crystal & space group & case & theory & remark & result & measured \\
\hline
ordered W₀.₆Mo₀.₄ & Fmmm, orthorhombic & (010) surface plane, film 6.7 angstroms in thickness & optB88-vdW & - & theoretical Eg 0.0 eV & - \\
BiBaS₂F & P4/nmm, tetragonal & - & HSE & - & theoretical minimum direct band gap 1.345 eV & - \\
W₂K₄OCl₁₀ & Fmmm, orthorhombic & Cl-site S (S_{Cl}) (3-fold site), substitution level 1/20 & HSE & doubtful: the cells may differ in a second way, such as a distortion that only some of them made, so their differences needn't come from the stated change & density of states N(E) averaged over approximately EF ± 0.4 eV 0.242 states/eV per atom & - \\
B₅N₄As & Imm2, orthorhombic & B-site Al (Al_{B}) (next to 3 N), substitution level 1/25 & r²SCAN & doubtful: the cell isn't fully relaxed & substitution energy E_sub 1.1 eV & - \\
Bi₂CaLi₂Na₂ & R3̄m, rhombohedral & (112̄0) surface plane, film 9.9 angstroms in thickness & HSE12 & - & theoretical minimum direct band gap 1.184 eV & - \\
LaSrAsS & R3m, rhombohedral & (112̄0) surface plane, film 4.3 angstroms in thickness & HSE & - & specific surface energy 0.8 J m-2 & - \\
InCuSrSe₃ & P2₁/m, monoclinic & (001) surface plane, film 17.0 angstroms in thickness & HSE & - & mean NN distance 2.662 Å; separation of the film's two opposite outermost atomic planes 15.09 Å; closest atom–atom distance 2.457 Å & - \\
SbAsS3 & Pnma & Se substituting for S (2-fold site), 1 in 24 & r2SCAN+D4 & - & theoretical largest eigenvalue gap in the neighborhood of the Fermi level 1.546 eV; theoretical gap between the highest occupied and lowest unoccupied levels 1.546 eV & SbAsS3 (amorphous): optical gap 1.93 eV (film, 298 K, indirect allowed Tauc fit, as-prepared, optical transmission) \\
VCl2I & Amm2 & - & r²SCAN & - & density of states N(E) averaged over approximately EF ± 0.4 eV 0.358 states/eV per atom; spin polarization around the Fermi energy 98.15 %; largest single-site spin moment (m_max) 1.876 μ_B & - \\
Ni₂PtFe₃Mn₂ & Pm, monoclinic & - & GGA-PBEsol & doubtful & density of states N(E) averaged over approximately EF ± 0.4 eV 1.135 states/eV per atom; spin polarization around the Fermi energy -13.65 % & - \\
MoWTa₂S₈ & Imm2, orthorhombic & S-site As (As_{S}) (site 4 of 4), substitution level 1/16 & HSE06+D3(BJ) & - & substitution energy E_sub 2.2 eV & - \\
PtCaSiGe₂ & I4mm, tetragonal & (100) surface plane, film 17.4 angstroms in thickness & r2SCAN+SOC & - & density of states N(E) averaged over approximately EF ± 0.2 eV 0.307 states/eV per atom & - \\